Calculated properties

crystal & space group & system & theory & theoretical E$_{gap}$ [eV] \\
\hline
AlBP$_{2}$ & No. 160 & ε_[0001] = -0.8%, uniaxial & GGA-PBEsol & 0.4 \\